Formula & Symmetry & Method & Magnetic moment [μB/atom] \\
\hline
TiRuO$_{4}$ & #14 & DFT (r2SCAN) & 0.33 \\